Computed values

## Co5Be4Al in P4/mmm
r²SCAN results
volume: 9.2 Å³/atom

## BaPbIn₂Ge₈N₁₄ in P3
r²SCAN results
density: 6.70 g/cm³
energy above competing phases: 40 meV/atom
cohesive energy: 4.34 eV/atom